formula & symmetry & case & method & result \\
\hline
titanite-type NaTiO5P & - & T/K = 300 & r²SCAN & a-axis phonon thermal conductivity κph 2.5 W/m-K; lattice thermal conductivity along the b axis 2.5 W/m-K; lattice thermal conductivity κl in the c direction 2.8 W/m-K \\
EuLi2GeS4 & #121 & T/K = 600 & r²SCAN & κL 1.3 W/m-K; lattice contribution to thermal conductivity in the isotopically pure limit 1.3 W/m-K; lattice thermal conductivity at a grain size of 100 nm 1.1 W/m-K; lattice contribution to the thermal diffusivity 0.65 mm²/s; CV 1.95 MJ/(m³ K); heat-capacity-weighted mean anharmonic linewidth relative to frequency (%) 5.7 \\